Computed values

As3GaIn2 (space group I-4m2, tetragonal) by GGA-PBEsol -> E_f -0.2 eV/atom
BInN2 (space group I-42d, tetragonal) by LDA -> E_f -0.6 eV/atom
Cr3Si-type trimolybdenum silicide by GGA-PBEsol -> E_f -0.4 eV/atom [observed: formation enthalpy -116.4 kJ/mol (cubic)]
AlCuTi2 (space group I4/mmm, tetragonal) by GGA-PBE (remark: doubtful: it includes the strain energy of another functional's geometry) -> E_f -0.3 eV/atom